DFT results

When the 180° polarization domain wall on (11-20) in wurtzite-structure Al0.417Ga0.583N (armchair IDB, one randomly generated alloy supercell, N = 240 sites) is calculated with r2SCAN+rVV10, the single-domain lattice parameter a is 3.145 Å and the lattice parameter c of a single domain is 5.099 Å. We ran RPA@PBEsol//r2SCAN+rVV10 on CH4 on a free-standing MoS2 monolayer (molecular adsorbate, areal density 0.72 nm⁻²) (remark: not checked against measurements) and found that its Ead (negative values indicate attraction to the surface) is -0.09 eV. When Co adlayer on the Si-terminated CoSi2(111) surface (supercell area of 1.12 nm²) is calculated with r2SCAN+rVV10//rev-vdW-DF2 (remark: not checked against measurements; the surface itself rearranges; at best metastable in rev-vdW-DF2; lies above a mixture of thinner and denser layers in rev-vdW-DF2; may include the slab's own magnetism), the average formation energy per adsorbate at a coverage of 13.5 nm⁻², relative to bulk Co is 0.32 eV, the average formation energy per adsorbate at a coverage of 16.1 nm⁻², relative to bulk Co is 0.36 eV and the average formation energy per adsorbate at a coverage of 21.5 nm⁻², relative to bulk Co is 0.33 eV. When V_O in sinoite (Si2N2O) (net charge +2 e) is calculated with r2SCAN meta-GGA (remark: such values missed their lab check; the frozen core may make Si's shifts 10 to 20% too large), the initial-state Si 2p core-level binding-energy shift relative to the perfect crystal, averaged over 2 atoms 2.2 Å from the defect center is 1.89 eV, the initial-state Si 2p core-level binding-energy shift relative to the perfect crystal, averaged over 2 atoms 3.4 Å from the defect center is 1.35 eV and the initial-state Si 2p core-level binding-energy shift relative to the perfect crystal, averaged over 2 atoms 3.7 Å from the defect center is 1.34 eV.